crystal; space group; case; functional; remark; result
monoclinic TaLi3O4; #13; Pt at the Li position (site 3 of 3), 1 in 12; DD-RSH-CAM; -; "theoretical energy gap between occupied and unoccupied states 4.055 eV; net μ_spin per cell 1 μB; largest single-site spin moment (m_max) 0.710 μB"
Mg2STe; R3m; neutral Mg vacancy (next to 1 S and 3 Te), 64-atom cell; r2SCAN50; -; "theoretical energy gap between occupied and unoccupied states 2.974 eV; net μ_spin per cell 2 μB; largest single-site spin moment (m_max) 0.453 μB"
trigonal Mo2WS3Se3; #156; neutral Mo vacancy (next to 3 S and 3 Se), 36-atom cell; HSE06+D3(BJ); doubtful: the moment doesn't fit the electron count, so bands are partly filled on this k-mesh; "theoretical energy gap between occupied and unoccupied states 0.000 eV; net μ_spin per cell 1.5 μB; largest single-site spin moment (m_max) 0.261 μB"
wurtzite CdS; #186; Fe at the Cd position, 1 in 18; r2SCAN0; -; "theoretical energy gap between occupied and unoccupied states 2.974 eV; net μ_spin per cell 4 μB; largest single-site spin moment (m_max) 3.609 μB"
NiAs-type MgTe; #194; Ta at the Mg position, 1 in 36; DD-r2SCANH; -; "theoretical energy gap between occupied and unoccupied states 1.020 eV; net μ_spin per cell 3 μB; largest single-site spin moment (m_max) 1.735 μB"
monoclinic ZnHgMgS3; #5; Au at the Hg position, 1 in 5; MN15; -; "theoretical energy gap between occupied and unoccupied states 2.380 eV; net μ_spin per cell 1 μB; largest single-site spin moment (m_max) 0.327 μB"
triclinic KHTe; #1; -; DFT-LDA; -; theoretical energy gap between occupied and unoccupied states 0.023 eV
cubic NbCrBa2O6; #225; Co at the Cr position, 1 in 4; rVV10; not the ground state; theoretical energy gap between occupied and unoccupied states 0.000 eV
GeSi11; Fmm2; neutral Si vacancy (site 8 of 8), 36-atom cell; HSE06 hybrid DFT; -; theoretical energy gap between occupied and unoccupied states 0.000 eV
monoclinic SnHgCu2SSe3; #8; Bi at the Se position (site 1 of 2), 1 in 12; r2SCAN meta-GGA; -; theoretical energy gap between occupied and unoccupied states 0.000 eV
tetragonal SnSiGe2; #115; C at the Ge position (next to 4 Si), 1 in 16; GAM; -; theoretical energy gap between occupied and unoccupied states 0.000 eV
rhombohedral AlGa4In3N8; #160; Pb at the In position (site 2 of 3), 1 in 9; HSE06 hybrid DFT; -; theoretical energy gap between occupied and unoccupied states 0.000 eV
trigonal Sn3TiS2Se6; #156; Zr at the Ti position, 1 in 4; DFT-LDA; -; theoretical energy gap between occupied and unoccupied states 0.000 eV
wurtzite GaP; P63mc; Se substituting for Ga, 6.25% Se; HSE06 hybrid DFT; -; "theoretical energy gap between occupied and unoccupied states 0.578 eV; net μ_spin per cell 1 μB; largest single-site spin moment (m_max) 0.305 μB"
tetragonal ZnCu2GeTe4; #82; -; HSE12s; -; theoretical energy gap between occupied and unoccupied states 0.598 eV
orthorhombic In3Cs; #22; neutral Cs vacancy (16-fold site), 24-atom cell; HSE06 hybrid DFT; -; theoretical energy gap between occupied and unoccupied states 0.000 eV